Computed values

Calculations on stannite CuZn2InS4 (space group I-42m) (+0.8% uniaxial strain along [110]) with r²SCAN yield a cell volume per atom of 20 Å³ per atom.

Calculations on MgZnCd2Te4 (space group Cm) (+3% biaxial strain in the (010) plane) with GGA-PBEsol yield a cell volume per atom of 33 Å³ per atom.